Relaxed structures from a DFT study of Ta on Hf's site in HfZrO4 (Pc)

They can include metastable forms and reference structures, such as a clean host or a free molecule. Learned potentials proposed many of the starting structures, and made any amorphous part.

A periodic cell (Hf23O96TaZr24, charge +1), relaxed in HSE06:
144
Lattice="-5.2731 -10.1022 5.0861 -5.25 5.0511 -10.1482 5.2808 -5.0511 -10.1641" pbc="T T T"
Zr -0.135 -1.187 -17.763
O -1.4 -4.872 -16.493
O -1.404 0.179 -16.488
O -0.713 -2.203 -15.964
Hf -2.435 -6.231 -15.224
Hf 0.192 -3.876 -15.226
Hf -2.434 -1.179 -15.221
O -3.812 -5.218 -13.964
O -1.176 -4.881 -13.957
O -3.802 -0.172 -13.955
O -1.169 0.173 -13.956
O -4.537 -7.914 -13.422
O -1.903 -7.241 -13.427
O -4.551 -2.866 -13.42
O 0.723 -2.865 -13.434
O -1.908 -2.185 -13.425
Zr -2.769 -8.916 -12.676
Zr -5.404 -6.239 -12.677
Zr -0.135 -6.245 -12.685
Zr -2.768 -3.867 -12.678
Zr 2.491 -3.864 -12.693
Zr -0.134 -1.183 -12.678
Zr -2.763 1.187 -12.677
O -4.042 -10.282 -11.407
O -1.405 -9.927 -11.41
O -4.034 -5.234 -11.409
O 1.233 -5.227 -11.417
O -1.399 -4.871 -11.405
O 3.867 -4.863 -11.424
O -4.038 -0.182 -11.413
O -1.404 0.18 -11.409
O -3.339 -7.908 -10.868
O -5.972 -7.247 -10.873
O -0.71 -7.247 -10.881
O -3.348 -2.855 -10.879
O 1.915 -2.834 -10.899
O -5.994 -2.212 -10.92
O -0.707 -2.19 -10.883
O -3.337 2.197 -10.877
Hf 0.188 -8.928 -10.161
Hf 2.825 -6.225 -10.156
Hf -5.082 -3.876 -10.152
Hf 0.192 -3.871 -10.151
Hf -2.451 -11.286 -10.148
Hf -5.079 -8.925 -10.14
Hf -2.443 -6.229 -10.141
Hf -2.448 -1.179 -10.15
Hf -5.075 1.183 -10.144
O -3.814 -10.282 -8.879
O -1.193 -9.919 -8.882
O -3.821 -5.226 -8.875
O 1.447 -5.229 -8.886
O -6.45 -4.877 -8.879
O -1.179 -4.868 -8.861
O 4.084 -4.876 -8.892
O -3.819 -0.178 -8.881
O -6.452 0.174 -8.885
O -1.183 0.175 -8.888
O 3.343 -7.237 -8.36
O 0.721 -2.863 -8.358
O -7.178 -2.187 -8.357
O -1.919 -2.184 -8.355
O -1.916 -12.282 -8.345
O -4.536 -7.922 -8.327
O 0.703 -7.919 -8.349
O -7.174 -7.236 -8.34
O -1.912 -7.233 -8.337
O -4.553 -2.871 -8.348
O -4.553 2.185 -8.347
Zr -0.143 -11.291 -7.61
Zr -2.763 -8.929 -7.633
Zr 2.484 -8.917 -7.616
Zr -5.412 -6.24 -7.606
Zr -0.138 -6.24 -7.613
Zr -8.041 -3.864 -7.598
Zr -2.791 -3.854 -7.614
Zr 2.486 -3.863 -7.613
Zr -5.415 -1.183 -7.603
Zr -0.145 -1.189 -7.612
Zr -2.787 1.183 -7.602
O 1.223 -10.28 -6.343
O -4.036 -10.218 -6.33
O -1.408 -9.891 -6.329
O -4.008 -5.273 -6.307
O -9.301 -5.231 -6.324
O 1.196 -5.214 -6.34
O -6.658 -4.87 -6.33
O -1.48 -4.931 -6.302
O -4.046 -0.184 -6.331
O -1.41 0.173 -6.339
O -0.714 -12.285 -5.802
O 1.886 -7.887 -5.821
O -5.972 -7.253 -5.8
O -8.615 -2.853 -5.799
O -3.358 -2.859 -5.813
O 1.917 -2.85 -5.807
O -5.984 -2.202 -5.8
O -0.731 -2.222 -5.829
O -3.356 2.193 -5.802
O -3.306 -7.802 -5.746
O -0.752 -7.202 -5.744
Hf 0.187 -13.972 -5.071
Hf -2.445 -11.274 -5.067
Hf 0.185 -8.93 -5.067
Hf -7.71 -6.226 -5.059
Ta -2.441 -6.226 -5.08
Hf -5.081 -3.874 -5.072
Hf 0.197 -3.857 -5.06
Hf -2.454 -1.177 -5.075
Hf -5.106 -8.924 -5.045
O -3.821 -10.272 -3.803
O -1.194 -9.918 -3.8
O -3.751 -5.266 -3.85
O -9.078 -5.221 -3.794
O -6.428 -4.893 -3.796
O -1.195 -4.903 -3.838
O -3.826 -0.186 -3.801
O -1.193 0.172 -3.811
O -1.962 -7.208 -3.362
O -1.924 -12.285 -3.274
O -4.569 -7.933 -3.251
O -7.193 -7.243 -3.264
O -4.555 -2.896 -3.268
O 0.709 -2.867 -3.275
O -1.916 -2.194 -3.284
Zr -2.79 -8.917 -2.529
Zr -5.427 -6.257 -2.508
Zr -0.14 -6.231 -2.538
Zr -2.776 -3.859 -2.527
Zr -0.151 -1.176 -2.528
O -4.048 -10.282 -1.259
O -1.421 -9.922 -1.26
O -4.051 -5.228 -1.277
O -1.414 -4.873 -1.273
O -3.365 -7.897 -0.741
O -5.998 -7.251 -0.718
O -3.359 -2.854 -0.729
O -0.728 -2.196 -0.735
Hf -2.455 -11.275 0.009
Hf -5.091 -8.929 0.011
Hf -2.459 -6.226 0.002
O -3.832 -10.276 1.274
O -3.836 -5.223 1.264
O -4.562 -7.915 1.805

A periodic cell (Hf23O96TaZr24, net moment 1 μB), relaxed in HSE06:
144
Lattice="-5.2731 -10.1022 5.0861 -5.25 5.0511 -10.1482 5.2808 -5.0511 -10.1641" pbc="T T T"
Zr -0.132 -1.177 -17.774
O -1.392 -4.87 -16.492
O -1.392 0.179 -16.486
O -0.699 -2.197 -15.96
Hf -2.438 -6.227 -15.229
Hf 0.2 -3.871 -15.227
Hf -2.43 -1.179 -15.223
O -3.813 -5.239 -13.955
O -1.178 -4.879 -13.963
O -3.807 -0.177 -13.956
O -1.173 0.174 -13.959
O -4.565 -7.956 -13.472
O -1.923 -7.24 -13.429
O -4.541 -2.869 -13.422
O 0.725 -2.868 -13.427
O -1.908 -2.186 -13.423
Zr -2.767 -8.931 -12.688
Zr -5.407 -6.237 -12.677
Zr -0.139 -6.237 -12.686
Zr -2.772 -3.867 -12.683
Zr 2.504 -3.866 -12.685
Zr -0.136 -1.188 -12.684
Zr -2.772 1.185 -12.684
O -4.032 -10.283 -11.407
O -1.401 -9.921 -11.414
O -4.036 -5.231 -11.41
O 1.237 -5.234 -11.419
O -1.401 -4.872 -11.414
O 3.884 -4.854 -11.409
O -4.033 -0.178 -11.408
O -1.402 0.183 -11.411
O -3.352 -7.898 -10.906
O -5.972 -7.251 -10.88
O -0.71 -7.249 -10.883
O -3.34 -2.855 -10.879
O 1.92 -2.858 -10.883
O -5.973 -2.196 -10.873
O -0.709 -2.197 -10.88
O -3.347 2.21 -10.887
Hf 2.835 -6.214 -10.156
Hf 0.191 -3.877 -10.15
Hf -2.439 -11.282 -10.145
Hf -5.073 -8.929 -10.141
Hf 0.194 -8.923 -10.144
Hf -2.443 -6.232 -10.149
Hf -5.073 -3.873 -10.142
Hf -2.441 -1.177 -10.146
Hf -5.075 1.179 -10.14
O -3.811 -10.277 -8.88
O -1.178 -9.931 -8.879
O -3.814 -5.227 -8.88
O 1.449 -5.228 -8.889
O -6.446 -4.876 -8.878
O -1.184 -4.877 -8.884
O 4.076 -4.833 -8.875
O -3.814 -0.177 -8.88
O -6.447 0.178 -8.877
O -1.182 0.175 -8.882
O -1.916 -12.292 -8.355
O -1.915 -7.241 -8.354
O 3.352 -7.223 -8.358
O 0.716 -2.868 -8.352
O -4.543 -7.917 -8.349
O 0.718 -7.917 -8.348
O -7.178 -7.237 -8.341
O -4.549 -2.867 -8.342
O -7.181 -2.179 -8.339
O -1.917 -2.185 -8.346
O -4.552 2.176 -8.34
Zr -0.14 -11.302 -7.598
Zr -2.772 -8.922 -7.6
Zr 2.49 -8.912 -7.613
Zr -5.409 -6.239 -7.601
Zr -0.145 -6.235 -7.609
Zr -8.044 -3.861 -7.599
Zr -2.778 -3.866 -7.604
Zr 2.487 -3.866 -7.611
Zr -5.41 -1.183 -7.601
Zr -0.145 -1.187 -7.608
Zr -2.781 1.186 -7.602
O -4.04 -10.286 -6.332
O 1.228 -10.276 -6.34
O -1.406 -9.938 -6.328
O -9.317 -5.189 -6.31
O -4.042 -5.233 -6.331
O 1.224 -5.232 -6.339
O -6.677 -4.873 -6.329
O -1.41 -4.872 -6.335
O -4.042 -0.183 -6.329
O -1.408 0.18 -6.333
O -0.717 -12.337 -5.82
O -3.348 -7.907 -5.801
O 1.918 -7.906 -5.806
O -0.72 -7.253 -5.809
O -5.982 -7.248 -5.794
O -3.352 -2.855 -5.797
O 1.917 -2.856 -5.799
O -8.642 -2.846 -5.805
O -5.994 -2.203 -5.8
O -0.718 -2.199 -5.804
O -3.347 2.194 -5.799
Ta 0.212 -13.975 -5.05
Hf -2.443 -11.295 -5.064
Hf -5.081 -8.929 -5.065
Hf 0.184 -8.925 -5.074
Hf -7.713 -6.229 -5.058
Hf -2.45 -6.229 -5.067
Hf -5.083 -3.874 -5.066
Hf 0.184 -3.873 -5.069
Hf -2.449 -1.177 -5.065
O -3.822 -10.28 -3.804
O -1.185 -9.929 -3.803
O -9.108 -5.259 -3.782
O -3.825 -5.226 -3.8
O -6.462 -4.875 -3.799
O -1.191 -4.877 -3.804
O -3.821 -0.175 -3.8
O -1.186 0.173 -3.802
O -1.93 -12.27 -3.251
O -4.556 -7.919 -3.267
O -7.19 -7.235 -3.264
O -1.922 -7.238 -3.271
O -4.562 -2.867 -3.266
O 0.706 -2.866 -3.27
O -1.924 -2.181 -3.263
Zr -2.785 -8.92 -2.529
Zr -5.416 -6.239 -2.522
Zr -0.152 -6.237 -2.529
Zr -2.787 -3.862 -2.521
Zr -0.151 -1.181 -2.518
O -4.046 -10.286 -1.251
O -1.411 -9.926 -1.262
O -4.05 -5.23 -1.251
O -1.417 -4.87 -1.257
O -3.353 -7.908 -0.727
O -5.988 -7.25 -0.725
O -3.354 -2.848 -0.718
O -0.724 -2.195 -0.725
Hf -2.456 -11.281 0.01
Hf -5.089 -8.927 0.011
Hf -2.459 -6.228 0.01
O -3.828 -10.284 1.285
O -3.825 -5.222 1.278
O -4.558 -7.914 1.792

A periodic cell (Hf23O96TaZr24, charge -1, net moment 2 μB), relaxed in HSE06:
144
Lattice="-5.2731 -10.1022 5.0861 -5.25 5.0511 -10.1482 5.2808 -5.0511 -10.1641" pbc="T T T"
Zr -0.142 -1.159 -17.785
O -1.396 -4.865 -16.491
O -1.394 0.188 -16.482
O -0.703 -2.189 -15.954
Hf -2.442 -6.223 -15.227
Hf 0.197 -3.865 -15.229
Hf -2.431 -1.171 -15.22
O -3.809 -5.222 -13.957
O -1.176 -4.866 -13.958
O -3.809 -0.169 -13.952
O -1.175 0.179 -13.955
O -4.527 -7.915 -13.445
O -1.908 -7.234 -13.431
O -4.543 -2.862 -13.416
O 0.718 -2.865 -13.425
O -1.914 -2.178 -13.418
Zr -2.79 -8.92 -12.695
Zr -5.404 -6.248 -12.681
Zr -0.142 -6.236 -12.688
Zr -2.775 -3.863 -12.681
Zr 2.503 -3.869 -12.686
Zr -0.137 -1.184 -12.683
Zr -2.777 1.194 -12.67
O -4.039 -10.28 -11.395
O -1.405 -9.912 -11.411
O -4.037 -5.23 -11.409
O 1.226 -5.23 -11.418
O -1.406 -4.869 -11.412
O 3.859 -4.889 -11.435
O -4.038 -0.187 -11.405
O -1.4 0.179 -11.413
O -3.348 -7.9 -10.883
O -5.973 -7.24 -10.864
O -0.711 -7.242 -10.875
O -3.341 -2.857 -10.871
O 1.916 -2.861 -10.879
O -5.973 -2.196 -10.875
O -0.712 -2.195 -10.879
O -3.324 2.165 -10.845
Hf 2.83 -6.213 -10.153
Hf 0.186 -3.876 -10.152
Hf -2.441 -11.273 -10.145
Hf -5.076 -8.923 -10.136
Hf 0.189 -8.926 -10.14
Hf -2.446 -6.229 -10.148
Hf -5.084 -3.875 -10.141
Hf -2.445 -1.174 -10.146
Hf -5.076 1.179 -10.132
O -3.815 -10.274 -8.874
O -1.181 -9.931 -8.872
O -3.82 -5.227 -8.879
O 1.423 -5.236 -8.889
O -6.451 -4.88 -8.878
O -1.195 -4.868 -8.882
O 4.021 -4.841 -8.874
O -3.817 -0.185 -8.874
O -6.447 0.173 -8.873
O -1.186 0.178 -8.887
O 3.348 -7.232 -8.361
O 0.712 -2.867 -8.352
O -1.924 -12.289 -8.35
O -4.55 -7.914 -8.339
O 0.709 -7.912 -8.343
O -7.188 -7.23 -8.329
O -1.92 -7.231 -8.346
O -4.548 -2.87 -8.339
O -7.167 -2.189 -8.348
O -1.917 -2.181 -8.345
O -4.566 2.167 -8.322
Zr -0.151 -11.316 -7.57
Zr -2.776 -8.918 -7.599
Zr 2.486 -8.91 -7.611
Zr -5.415 -6.227 -7.6
Zr -0.148 -6.228 -7.608
Zr -8.081 -3.852 -7.572
Zr -2.779 -3.864 -7.606
Zr 2.484 -3.87 -7.619
Zr -5.413 -1.186 -7.599
Zr -0.146 -1.181 -7.613
Zr -2.789 1.193 -7.604
O -4.042 -10.281 -6.332
O 1.221 -10.259 -6.339
O -1.413 -9.903 -6.322
O -9.228 -5.31 -6.306
O -4.033 -5.231 -6.331
O 1.224 -5.224 -6.336
O -6.649 -4.851 -6.326
O -1.407 -4.861 -6.332
O -4.042 -0.178 -6.327
O -1.409 0.182 -6.342
O -0.733 -12.282 -5.802
O -3.349 -7.901 -5.796
O 1.915 -7.894 -5.802
O -5.983 -7.244 -5.798
O -0.716 -7.236 -5.8
O -3.348 -2.851 -5.799
O 1.918 -2.852 -5.79
O -8.609 -2.814 -5.847
O -5.973 -2.183 -5.787
O -0.714 -2.19 -5.804
O -3.347 2.196 -5.79
Ta 0.226 -14.01 -5.06
Hf -2.433 -11.296 -5.065
Hf -5.082 -8.924 -5.066
Hf 0.179 -8.918 -5.071
Hf -7.712 -6.219 -5.062
Hf -2.45 -6.221 -5.067
Hf -5.084 -3.87 -5.068
Hf 0.188 -3.861 -5.062
Hf -2.448 -1.172 -5.066
O -3.83 -10.274 -3.804
O -1.186 -9.923 -3.799
O -3.827 -5.22 -3.8
O -6.47 -4.871 -3.8
O -1.192 -4.871 -3.802
O -3.824 -0.175 -3.799
O -1.192 0.189 -3.812
O -9.118 -5.29 -3.749
O -4.559 -7.913 -3.271
O -7.19 -7.236 -3.251
O -1.925 -7.234 -3.275
O -4.56 -2.865 -3.263
O 0.704 -2.86 -3.255
O -1.923 -2.182 -3.273
O -1.938 -12.263 -3.241
Zr -2.785 -8.92 -2.535
Zr -5.425 -6.233 -2.521
Zr -0.159 -6.233 -2.526
Zr -2.788 -3.855 -2.517
Zr -0.152 -1.156 -2.509
O -4.046 -10.284 -1.257
O -1.418 -9.915 -1.255
O -1.426 -4.875 -1.253
O -4.058 -5.228 -1.25
O -3.356 -7.901 -0.748
O -5.997 -7.243 -0.731
O -3.362 -2.847 -0.72
O -0.726 -2.207 -0.723
Hf -2.46 -11.27 0.016
Hf -5.09 -8.918 -0.001
Hf -2.465 -6.233 0.02
O -3.85 -10.266 1.276
O -3.818 -5.205 1.276
O -4.55 -7.873 1.74

A periodic cell (Hf23O96TaZr24, charge -2, net moment 1 μB), relaxed in HSE06:
144
Lattice="-5.2731 -10.1022 5.0861 -5.25 5.0511 -10.1482 5.2808 -5.0511 -10.1641" pbc="T T T"
Zr -0.127 -1.14 -17.806
O -1.443 -4.892 -16.458
O -1.388 0.172 -16.512
O -0.709 -2.208 -15.97
Hf 0.167 -3.888 -15.222
Hf -2.425 -1.164 -15.231
Hf -2.55 -6.285 -15.145
Ta -5.074 -8.387 -14.684
O -3.805 -0.166 -13.959
O -1.17 0.203 -14
O -3.774 -5.105 -13.904
O -1.177 -4.89 -13.937
O 0.693 -2.873 -13.432
O -4.555 -2.841 -13.391
O -1.914 -2.157 -13.433
O -2.019 -7.197 -13.305
Zr -5.316 -6.259 -12.691
Zr -0.148 -6.233 -12.672
Zr 2.494 -3.879 -12.689
Zr -0.132 -1.16 -12.723
Zr -2.779 1.204 -12.674
Zr -2.77 -8.959 -12.615
O -4.749 -8.263 -12.627
Zr -2.74 -3.828 -12.64
O 3.733 -5.026 -11.538
O -3.969 -10.413 -11.391
O -1.36 -9.939 -11.409
O -3.978 -5.257 -11.374
O 1.179 -5.22 -11.411
O -1.393 -4.855 -11.389
O -4.037 -0.201 -11.406
O -1.392 0.181 -11.437
O 1.907 -2.849 -10.9
O -0.725 -2.191 -10.899
O -0.685 -7.233 -10.843
O -3.351 -2.853 -10.843
O -5.975 -2.203 -10.844
O -3.309 2.121 -10.81
O -3.214 -8.003 -10.655
O -5.965 -7.16 -10.719
Hf -2.446 -11.307 -10.151
Hf -5.051 -8.898 -10.232
Hf 2.83 -6.231 -10.17
Hf 0.182 -3.86 -10.161
Hf 0.199 -8.933 -10.148
Hf -2.423 -6.227 -10.114
Hf -5.083 -3.897 -10.136
Hf -2.445 -1.159 -10.149
Hf -5.071 1.159 -10.122
O -3.833 -10.293 -8.886
O -1.192 -9.924 -8.894
O -3.823 -5.227 -8.861
O 1.439 -5.24 -8.892
O -6.47 -4.864 -8.872
O -1.18 -4.867 -8.868
O 4.064 -4.858 -8.922
O -3.819 -0.188 -8.863
O -1.184 0.177 -8.905
O -6.447 0.16 -8.848
O -1.931 -12.286 -8.356
O 0.751 -2.857 -8.363
O -1.913 -2.193 -8.359
O -4.58 -7.935 -8.306
O 0.71 -7.921 -8.339
O -7.224 -7.201 -8.291
O -1.918 -7.198 -8.273
O 3.354 -7.235 -8.348
O -4.572 -2.88 -8.317
O -7.213 -2.198 -8.297
O -4.557 2.197 -8.334
Zr -0.152 -11.299 -7.627
Zr -2.801 -8.914 -7.641
Zr 2.495 -8.913 -7.581
Zr -5.428 -6.24 -7.604
Zr -0.14 -6.237 -7.595
Zr -8.124 -3.919 -7.567
Zr -2.79 -3.864 -7.594
Zr 2.491 -3.897 -7.647
Zr -5.464 -1.215 -7.553
Zr -0.15 -1.186 -7.629
Zr -2.798 1.193 -7.599
O -1.417 -9.907 -6.358
O -9.16 -5.432 -6.441
O -1.415 0.162 -6.367
O -4.04 -10.28 -6.347
O 1.189 -10.294 -6.309
O -4.034 -5.247 -6.326
O 1.23 -5.22 -6.339
O -1.409 -4.857 -6.324
O -6.646 -4.833 -6.318
O -4.075 -0.198 -6.322
O -0.766 -12.339 -5.916
O -3.343 -7.915 -5.789
O 1.903 -7.892 -5.804
O -5.991 -7.233 -5.785
O -0.704 -7.229 -5.772
O -8.752 -2.905 -5.77
O -3.379 -2.848 -5.806
O 1.936 -2.845 -5.836
O -0.717 -2.201 -5.827
O -3.335 2.131 -5.761
O -6.053 -2.207 -5.723
Hf -2.434 -11.263 -5.111
Hf -5.086 -8.914 -5.086
Hf -7.761 -6.193 -5.082
Hf -2.449 -6.229 -5.072
Hf -5.099 -3.888 -5.065
Hf 0.19 -3.856 -5.06
Hf -2.454 -1.175 -5.068
Hf 0.173 -8.92 -5.05
O -3.819 -10.308 -3.821
O -1.221 -9.922 -3.831
O -3.828 -5.229 -3.8
O -9.134 -5.133 -3.829
O -6.469 -4.883 -3.801
O -1.19 -4.881 -3.803
O -3.83 -0.197 -3.792
O -1.197 0.178 -3.848
O -1.778 -12.416 -3.42
O -4.572 -7.936 -3.277
O -1.939 -7.231 -3.263
O 0.699 -2.865 -3.269
O -1.938 -2.227 -3.319
O -7.224 -7.216 -3.229
O -4.603 -2.885 -3.244
Zr -2.779 -8.934 -2.55
Zr -5.426 -6.245 -2.531
Zr -0.165 -6.231 -2.52
Zr -2.788 -3.87 -2.523
Zr -0.164 -1.15 -2.487
O -4.049 -10.287 -1.291
O -1.41 -9.912 -1.281
O -4.048 -5.252 -1.244
O -1.431 -4.886 -1.241
O -3.353 -7.912 -0.747
O -5.995 -7.262 -0.737
O -3.36 -2.859 -0.735
O -0.721 -2.239 -0.717
Hf -2.453 -11.267 0.012
Hf -5.092 -8.939 -0.017
Hf -2.465 -6.256 0.034
O -3.86 -10.25 1.222
O -3.826 -5.215 1.29
O -4.565 -7.903 1.757

A periodic cell (Hf23O96TaZr24, charge -3), relaxed in HSE06:
144
Lattice="-5.2731 -10.1022 5.0861 -5.25 5.0511 -10.1482 5.2808 -5.0511 -10.1641" pbc="T T T"
Zr -0.132 -1.124 -17.819
O -1.36 -4.832 -16.502
O -1.393 0.175 -16.522
O -0.69 -2.176 -15.951
Hf 0.159 -3.894 -15.239
Hf -2.419 -1.16 -15.238
Hf -2.626 -6.465 -14.978
Ta -4.904 -8.43 -14.744
O -3.802 -0.159 -13.967
O -1.166 0.213 -14.008
O -3.79 -5.108 -13.9
O -1.172 -4.869 -13.933
O 0.696 -2.867 -13.423
O -4.54 -2.831 -13.407
O -1.914 -2.142 -13.424
O -1.957 -7.106 -13.115
Zr -2.822 -8.909 -12.659
O -4.816 -8.29 -12.655
Zr -5.323 -6.278 -12.714
Zr -0.112 -6.205 -12.66
Zr 2.504 -3.858 -12.695
Zr -2.727 -3.836 -12.66
Zr -0.125 -1.156 -12.731
Zr -2.775 1.211 -12.69
O 3.743 -5.023 -11.56
O -3.961 -10.398 -11.409
O -1.334 -9.918 -11.428
O -3.974 -5.251 -11.391
O 1.204 -5.199 -11.402
O -1.373 -4.822 -11.382
O -4.03 -0.195 -11.416
O -1.39 0.194 -11.448
O -3.338 -2.848 -10.85
O 1.911 -2.839 -10.892
O -5.965 -2.197 -10.871
O -0.711 -2.166 -10.888
O -0.637 -7.193 -10.775
O -3.303 2.127 -10.822
O -3.23 -7.982 -10.674
O -5.949 -7.155 -10.719
Hf -2.427 -11.284 -10.175
Hf -5.046 -8.9 -10.239
Hf 2.842 -6.214 -10.172
Hf -5.071 -3.888 -10.156
Hf 0.183 -3.849 -10.159
Hf -2.445 -1.148 -10.16
Hf 0.208 -8.93 -10.148
Hf -2.406 -6.224 -10.136
Hf -5.067 1.166 -10.131
O -3.822 -10.286 -8.903
O -1.174 -9.931 -8.896
O -3.817 -5.224 -8.878
O 1.446 -5.23 -8.895
O -6.462 -4.866 -8.905
O -1.182 -4.857 -8.868
O 4.072 -4.82 -8.949
O -3.818 -0.177 -8.869
O -6.443 0.15 -8.879
O -1.186 0.19 -8.92
O -1.924 -12.277 -8.368
O 0.728 -2.861 -8.353
O -1.92 -2.18 -8.365
O -4.577 -7.939 -8.309
O 0.719 -7.923 -8.329
O -7.223 -7.192 -8.303
O -1.923 -7.195 -8.278
O 3.362 -7.227 -8.348
O -4.574 -2.877 -8.316
O -7.196 -2.202 -8.335
O -4.561 2.197 -8.333
Zr 2.501 -3.875 -7.654
Zr -0.127 -11.322 -7.606
Zr -2.787 -8.918 -7.647
Zr 2.514 -8.934 -7.567
Zr -5.419 -6.236 -7.628
Zr -0.133 -6.237 -7.612
Zr -8.112 -3.924 -7.64
Zr -2.792 -3.858 -7.609
Zr -0.152 -1.176 -7.649
Zr -2.798 1.211 -7.609
Zr -5.483 -1.196 -7.541
O -9.154 -5.424 -6.469
O -4.034 -10.272 -6.362
O -1.412 -9.91 -6.366
O -6.643 -4.824 -6.355
O -1.406 0.169 -6.387
O 1.194 -10.285 -6.311
O -4.03 -5.246 -6.342
O 1.229 -5.217 -6.346
O -1.408 -4.849 -6.332
O -4.048 -0.211 -6.323
O -8.81 -2.874 -5.975
O -0.773 -12.352 -5.89
O -3.334 -7.912 -5.796
O 1.919 -7.887 -5.803
O -5.981 -7.222 -5.805
O -0.698 -7.225 -5.784
O 1.94 -2.853 -5.819
O -3.378 -2.844 -5.811
O -0.713 -2.191 -5.836
O -3.329 2.143 -5.773
O -6.093 -2.212 -5.69
Hf -2.424 -11.264 -5.103
Hf -5.081 -8.907 -5.098
Hf 0.19 -8.921 -5.069
Hf -7.747 -6.188 -5.111
Hf -2.443 -6.223 -5.086
Hf -5.096 -3.882 -5.08
Hf 0.19 -3.853 -5.074
Hf -2.449 -1.163 -5.083
O -9.145 -5.178 -3.86
O -1.19 0.185 -3.869
O -3.832 -10.288 -3.844
O -1.212 -9.906 -3.848
O -3.826 -5.22 -3.815
O -6.472 -4.868 -3.834
O -1.188 -4.877 -3.816
O -3.818 -0.182 -3.797
O -1.886 -12.309 -3.319
O -4.567 -7.919 -3.29
O -7.217 -7.209 -3.257
O -1.932 -7.222 -3.277
O 0.695 -2.869 -3.269
O -1.933 -2.22 -3.33
O -4.598 -2.877 -3.249
Zr -2.773 -8.929 -2.573
Zr -5.433 -6.217 -2.549
Zr -0.156 -6.227 -2.537
Zr -2.787 -3.86 -2.534
Zr -0.162 -1.146 -2.507
O -4.037 -10.29 -1.32
O -1.398 -9.904 -1.302
O -4.03 -5.25 -1.256
O -1.419 -4.875 -1.26
O -3.341 -7.916 -0.768
O -5.998 -7.261 -0.774
O -3.345 -2.849 -0.746
O -0.709 -2.226 -0.721
Hf -5.092 -8.935 -0.055
Hf -2.442 -11.265 -0.021
Hf -2.458 -6.248 0.011
O -3.862 -10.263 1.184
O -3.809 -5.215 1.284
O -4.569 -7.899 1.687
